Computed values

At the r2SCAN level, the (001) surface plane of Ir$_3$Ba$_4$O$_{10}$ (space group No. 64) (terminated by a half layer of O over O) shows an outward shift δz of outer O atoms with respect to mid-slab of -0.28 Å.
At the r2SCAN level, the (100) surface of MgCu2-type SrAl2 (space group Fd-3m) (ending in half a plane of Sr over 2 Al) shows an outward shift δz of outer Sr atoms with respect to mid-slab of 0.07 Å.
According to r2SCAN, the (110) surface plane of PtAgTeO$_6$ (space group No. 15) (terminated by PtO (out of PtTeO$_2$) over a half layer of O, a half layer of O, TeO (out of PtTeO$_2$) and O) has an outward shift δz of outer O atoms with respect to mid-slab of -0.18 Å and an outward shift δz of outer Pt atoms with respect to mid-slab of -0.29 Å.
According to r2SCAN, the (110) surface of KHoP4O12 (space group C2/c) (ending in O over Ho) has an outward shift δz of outer O atoms with respect to mid-slab of 0.11 Å.